Simulation summary

AgCu₈ [I4/mmm] | r2SCAN+SOC | near-Fermi-level density of states (DOS, window half-width ≈ 0.4 eV): 0.279 states/eV per atom
Mo₂Ir₃Co₃ [P6̄m2], molybdenum-site tungsten (W_Mo) (site 1 of 2), substituted fraction x = 1/6 | LDA | near-Fermi-level density of states (DOS, window half-width ≈ 0.4 eV): 0.894 states/eV per atom | DOS spin polarization near E_F: 1.67 % | total spin magnetic moment of the cell: 3.169 μ_B | max. atomic spin moment m_s: 0.391 μ_B